First-principles data

vdW-DF-cx predicts that Ir2As2TeSe [P21, no. 4] (remark: doubtful: it includes the strain energy of another functional's geometry) has an alloy formation enthalpy from the P213 parent compounds IrAsTe and IrAsSe of 28.01 meV/atom.